Simulation summary

We ran PBEsol+DMFT on RuPt (P4/mmm) and found that its largest lasting magnetic moment of any d shell in the paramagnetic regime is 0.232 μ_B, its maximum equal-time d-shell moment is 1.608 μ_B and its quasiparticle mass enhancement is 1.193.

We ran PBEsol on ordered In₀.₂₅Ga₀.₂₅Al₀.₅Sb (P4̄m2, #115) (remark: doubtful: two programs disagree under PBEsol) and found that its me* is 0.04 m0.

When Ga1 Ge1 Nb2 Sb2 (P4̄m2, #115) is calculated with HSE06 (remark: without LO-TO splitting), the highest optical phonon frequency at Γ is 250 cm-1.

We ran r2SCAN+rVV10 on Cr1 F6 (R3̄, #148) (P = 2 GPa) and found that its ρ is 3.558 g/cc, its average nearest-neighbor distance is 1.724 Å, its minimum first-shell coordination distance d_min of Cr is 1.724 Å and its distance from Cr to its farthest first-shell neighbor is 1.724 Å.

When ordered KLu₂Ta₀.₅Nb₀.₅O₆ (Cm, #8) is calculated with r2SCAN+D3(BJ) (remark: doubtful: it includes the strain energy of another functional's geometry), the formation energy per atom is -3.3 eV atom⁻¹.

When Nb5 Ru1 (P4/mmm, #123) (uniaxially strained by +1.6% along [100], zero transverse strain) is calculated with HSE06, the density of states within about 0.2 eV of the Fermi energy is 0.681 states/eV per atom, the strain energy is 3.757 meV per atom and the axial stress under uniaxial loading (tensile positive) is 4.291 GPa.

We ran MACE-MPA-0 (machine-learned potential) on Au1 Cs1 Te2 Zn1 (Cmme, #67) (remark: without LO-TO splitting) and found that its highest optical phonon frequency at Γ is 192 cm-1.

We ran PBEsol on NaLiTeO4 (I-4) (+0.8% uniaxial strain along [110]) and found that its strain energy is 0.069 meV per atom and its axial stress under uniaxial loading (tensile positive) is 0.169 GPa.

When Fr2Tl3InCl6 (Amm2) is calculated with PBEsol, the me* is 0.52 m0.

When F6 Li2 Te1 (P3̄1m, #162) is calculated with SevenNet-l3i5+D3(BJ) (machine-learned potential), the GH is 27.70 GPa, the Young's modulus (Voigt–Reuss–Hill average) is 71.06 GPa, the elastic constant C11 is 82.74 GPa, the elastic constant C12 is 33.34 GPa, the elastic constant C13 is 42.66 GPa and the elastic constant C33 is 89.64 GPa.

When Li1 Si2 Y2 (P4/mbm, #127) (cell parameters taken from Y₂IrSi₂) is calculated with PBEsol, the ρ(300 K) is 30 micro-ohm cm.

When Ca1 Ir2 Ti2 (I4/mmm, #139) (P = 7.5 GPa) is calculated with r2SCAN, the average volume per atom is 18 A^3/atom.

When Pt1 Ru1 W2 (Cmmm, #65) is calculated with LDA (VWN), the density of states within about 0.2 eV of the Fermi energy is 0.587 states/eV per atom and the mean Fermi velocity ⟨vF⟩ is 5.315 10⁵ m/s.

When C1 Ge1 Si2 (P4̄m2, #115) (P = 5 GPa) is calculated with vdW-DF-cx, the density of states within about 0.2 eV of the Fermi energy is 0.180 states/eV per atom and the mean Fermi velocity ⟨vF⟩ is 4.826 10⁵ m/s.

When AuPS2 (Cm) (+0.8% uniaxial strain along [001]) is calculated with rVV10, the average volume per atom is 23 A^3/atom.

We ran r2SCAN-L on Ca1 Ru2 Zr2 (I4/mmm, #139) and found that its density of states within about 0.2 eV of the Fermi energy is 0.630 states/eV per atom.